Simulation summary

rev-vdW-DF2 predicts that SiCH3 on the Ni-terminated (100) surface of δ-Ni2Si (axes b < a < c) bearing 13.4 Si atoms per nm² (1.05 nm² cell) has a q_ads (Bader) of 0.25 e, a change in surface work function after adsorption of -0.31 eV and a highest-frequency harmonic mode of the adsorbate of 3024 cm^-1.
rev-vdW-DF2 gives CH2C(O)CCO adsorbed on the Ir(211) surface precovered with 3.7 × 10^14 O atoms/cm² (1.09 nm² cell) a q_ads (Bader) of -0.65 e, a change in surface work function after adsorption of -0.13 eV and a highest-frequency harmonic mode of the adsorbate of 3115 cm^-1.
rev-vdW-DF2 gives SiH3Cl on Ni/Si-terminated NiSi(111) with 6.9 preadsorbed Cl atoms/nm² (1.16 nm² cell) a q_ads (Bader) of 0.00 e, a change in surface work function after adsorption of 0.15 eV and a highest-frequency harmonic mode of the adsorbate of 2197 cm^-1.
rev-vdW-DF2 gives Al(acac)I adsorbed on Al/Cu-terminated η2-CuAl(001) (axes b < c < a) (acac: acetylacetonate) a q_ads (Bader) of -1.14 e, a change in work function due to adsorption of one adsorbate per 1.23 nm² of 0.23 eV and a highest-frequency harmonic mode of the adsorbate of 3066 cm^-1.
r2SCAN+rVV10 predicts that SiMe4 adsorbed on a free monolayer of WS2 (coverage 0.72 per nm², intact) has an adsorbate net charge from Bader analysis of 0.00 e and a vacuum level shift upon adsorption of -0.04 eV.
r2SCAN+rVV10 gives HfI4(ads) on bare monoclinic-phase HfO2(-111) (coverage 0.76 per nm², intact) an adsorbate net charge from Bader analysis of -0.03 e and a vacuum level shift upon adsorption of 0.88 eV.
rev-vdW-DF2 predicts that SiH3N(CH3)2 adsorbed on Si-terminated NbSi2(10-12) precovered with 9.1 Cl per nm² (1.53 nm² cell) (remark: the surface itself rearranges; an adsorbed state may be short-lived; the layer has a lower arrangement that the search missed; the search may have missed a lower arrangement of the layer; may include a further rebuilding of the surface) has a q_ads (Bader) of 0.04 e, a change in surface work function after adsorption of -0.17 eV and a highest-frequency harmonic mode of the adsorbate of 3006 cm^-1.
rev-vdW-DF2 gives cyclo[C(CH3)(Si)CHCHCHCH] on the Sc/Si-terminated ScSi(010) surface (c < a < b setting) (remark: some starts fell apart, so it may be short-lived) a q_ads (Bader) of -0.97 e, a change in work function due to adsorption of one adsorbate per 1.16 nm² of 0.14 eV and a highest-frequency harmonic mode of the adsorbate of 3112 cm^-1.
rev-vdW-DF2 predicts that (CH3)3CNH2 adsorbed on Mo(110) precovered with 2.9 (CH3)3CN per nm² (1.75 nm² cell) has a q_ads (Bader) of -0.01 e, a change in surface work function after adsorption of -0.27 eV and a highest-frequency harmonic mode of the adsorbate of 3329 cm^-1.
r2SCAN+rVV10 predicts that HfCp(NMe2)3 adsorbed on hydroxylated wurtzite ZnO(0001), with 5.6 bridging OH per nm² (coverage 0.92 per nm², intact) (remark: partly dissociated, with a bond stretched by over 18%; the slab has an unscreened polarization field; a bond of the surface opens) has an adsorbate net charge from Bader analysis of 0.08 e and a vacuum level shift upon adsorption of 1.92 eV.
rev-vdW-DF2 predicts that SiH3N(CH3)2 on the CO-modified Mo3Si(110) slab (silicon termination, initial CO surface density 3.0 per nm²) (1.35 nm² cell) has a q_ads (Bader) of -0.51 e, a change in surface work function after adsorption of -0.67 eV and a highest-frequency harmonic mode of the adsorbate of 3046 cm^-1.
r2SCAN+rVV10 predicts that GaMe3 adsorbed on Pt(111), with a quarter layer of O in fcc hollows (2×2) (coverage 0.94 per nm², intact) (remark: at best metastable, as a reacted form is lower in r2SCAN+rVV10) has an adsorbate net charge from Bader analysis of 0.14 e and a Φ(with adsorbate) − Φ(without adsorbate) of -0.18 eV.
rev-vdW-DF2 gives Ru(C2H5)F4(ads) on RuAl(110) with Al/Ru termination (remark: some starts fell apart, so it may be short-lived) a q_ads (Bader) of -2.13 e, a change in work function due to adsorption of one adsorbate per 1.01 nm² of -0.27 eV and a highest-frequency harmonic mode of the adsorbate of 3048 cm^-1.
rev-vdW-DF2 predicts that the CH3OH adsorbate on Rh(211) precovered with acetylacetonate (acac) at an areal density of 1.7 nm⁻² (1.78 nm² cell, acac: acetylacetonate) has a q_ads (Bader) of 0.07 e, a change in surface work function after adsorption of -0.23 eV and a highest-frequency harmonic mode of the adsorbate of 3023 cm^-1.
r2SCAN+rVV10 gives MeOH adsorbed on α-cristobalite SiO2(101) with 4.9 Cl per nm² (coverage 0.61 per nm², intact) an adsorbate net charge from Bader analysis of 0.00 e and a vacuum level shift upon adsorption of -0.23 eV.
rev-vdW-DF2 gives atomic H adsorbed on Si-terminated CoSi2(111) precovered with 9.0 Cl per nm² (1.12 nm² cell) (remark: the surface itself rearranges; may include a further rebuilding of the surface) a q_ads (Bader) of -0.36 e, a change in surface work function after adsorption of -0.07 eV and a highest-frequency harmonic mode of the adsorbate of 1825 cm^-1.